BN (space group F-43m), vacant N site, charge 0, spin 1/2, about D2d symmetry, nucleus: B with 4 N at 1.56 Å, 2.52 Å from the atom with the most spin, mean of 8 alike by r2SCAN on HSE06 geometries (remark: in a test radical the isotropic part was over 25% off the all-electron value) → isotropic ¹¹B hyperfine coupling constant 8.48 MHz, axial part b of the boron-11 hyperfine tensor (where A∥ = a + 2b) 1.02 MHz